Crystal, Symmetry, Method, ΔEf [eV atom⁻¹], experiment
Y2O2Se, I4/mmm, DFT-r2SCAN, -3.38, -
CrB-type NbB, Cmcm, DFT-r2SCAN, -0.86, -
Re4VN3, P63/mmc, DFT-r2SCAN, -0.39, -
KTaWSi4N8, Pmm2, DFT-r2SCAN, -1.15, -
Zr3Te4, R3m, r2SCAN+rVV10, -1.02, -
InAgTl2Sb2Te2Se4, C2/m, DFT-r2SCAN, -0.37, -
Ga4Ni8HfMg3, P-6m2, DFT-r2SCAN, -0.36, -
B2O3-II, -, DFT-HSE06, -2.47, "B2O3 (phase not stated): formation enthalpy = -305.3 kcal/mol, or -2.648 eV/atom (298 K)"